First-principles data

When Ti$_8$O$_{13}$ in R$\bar{3}$, rhombohedral is calculated with r2SCANh, the theoretical VBM–CBM gap is 0.67 eV.
We ran HSE06 hybrid DFT on MgK$_4$Cl$_6$ in Im$\bar{3}$m, cubic and found that its theoretical VBM–CBM gap is 6.28 eV.
When SrCa$_4$P$_3$O$_{12}$F in P6$_3$, hexagonal is calculated with HSE06 hybrid DFT, the theoretical VBM–CBM gap is 7.48 eV.
When AlS in R3m, rhombohedral is calculated with HSE06 hybrid DFT, the theoretical VBM–CBM gap is 2.65 eV.
When InScS$_3$ in I4$_1$/amd, tetragonal is calculated with HSE06 hybrid DFT, the theoretical VBM–CBM gap is 2.42 eV.
Experimentally, LuLaO3 (Pnma) has an optical gap of 5.6 eV (perovskite). We ran r2SCANh on orthorhombic LuLaO$_3$ and found that its theoretical VBM–CBM gap is 5.92 eV.
We ran HSE06 hybrid DFT on Ag$_2$CaS$_2$ in I4$_1$/amd, tetragonal and found that its theoretical VBM–CBM gap is 2.57 eV.
We ran evGW0 on WSc$_6$O$_{12}$ in R$\bar{3}$, rhombohedral and found that its theoretical VBM–CBM gap is 5.34 eV.